Simulation summary

Sr2Ir3In5 [Cmc21] by r²SCAN => average partial charge on strontium by Bader partitioning 1.34 e, average partial charge on iridium by Bader partitioning -1.47 e, average partial charge on indium by Bader partitioning 0.35 e